DFT results

LiZn2AlSe4 (I-4) by PET-MAD-S 1.6 (machine-learned potential) (remark: without LO-TO splitting) → highest-frequency Γ mode without LO–TO splitting 385 cm^-1
YNi3Si2 (P6/mmm) by MACE-MPA-0 (machine-learned potential) (remark: without LO-TO splitting) → highest-frequency Γ mode without LO–TO splitting 356 cm^-1
Sc-Zn compound ScZn₅ (P6/mmm) by MACE-MPA-0 (machine-learned potential) (remark: without LO-TO splitting) → highest-frequency Γ mode without LO–TO splitting 266 cm^-1
C₃H₃IN₂O₃ (P2₁/m), at 1.5 GPa by HSE06+D3(BJ) (remark: without LO-TO splitting) → highest-frequency Γ mode without LO–TO splitting 3233 cm^-1
Co-Fe-Ni compound CoFe₆Ni₇ (P4/mmm) by PET-OMat-S (machine-learned potential) (remark: without LO-TO splitting) → highest-frequency Γ mode without LO–TO splitting 283 cm^-1
GeTa₂C₂Sn (I4̄m2) by PET-MAD-S 1.6 (machine-learned potential) (remark: doubtful: it relaxed to a cell whose proportions differ from the given one's by over 8%; without LO-TO splitting) → highest-frequency Γ mode without LO–TO splitting 661 cm^-1
Cu3Mo13 (Amm2) by MACE-MPA-0 (machine-learned potential) (remark: without LO-TO splitting) → highest-frequency Γ mode without LO–TO splitting 209 cm^-1
Ta-Co-Ag compound Ta₂Co₃Ag₂ (R3m) by MACE-MPA-0 (machine-learned potential) (remark: without LO-TO splitting) → highest-frequency Γ mode without LO–TO splitting 179 cm^-1
Pb2MgSbBi (Cmc21) by MACE-MPA-0 (machine-learned potential) (remark: without LO-TO splitting) → highest-frequency Γ mode without LO–TO splitting 189 cm^-1
calcium aluminum chloride CaAlCl₆ (Fm3̄m) by PET-MAD-S 1.6 (machine-learned potential) (remark: without LO-TO splitting) → highest-frequency Γ mode without LO–TO splitting 333 cm^-1
silver silicide Ag₆Si (P4/mmm) by PET-OMat-S (machine-learned potential) (remark: without LO-TO splitting) → highest-frequency Γ mode without LO–TO splitting 256 cm^-1
V8CrMn (C2/m) by GGA-PBEsol (remark: without LO-TO splitting) → highest-frequency Γ mode without LO–TO splitting 315 cm^-1
ordered Ta₀.₂₅Nb₀.₇₅N (Cm) by MACE-MPA-0 (machine-learned potential) (remark: without LO-TO splitting) → highest-frequency Γ mode without LO–TO splitting 548 cm^-1
AuSb2 (Fm-3m) by PET-OMAD-S (machine-learned potential) (remark: without LO-TO splitting) → highest-frequency Γ mode without LO–TO splitting 103 cm^-1
Pt-Pd-Ni compound Pt₄PdNi₅ (P4/mmm) by EAM (force field) (remark: without LO-TO splitting) → highest-frequency Γ mode without LO–TO splitting 249 cm^-1
Sb2In2Se3Te3 (R3m) by MACE-MPA-0+D3(BJ) (machine-learned potential) (remark: without LO-TO splitting) → highest-frequency Γ mode without LO–TO splitting 188 cm^-1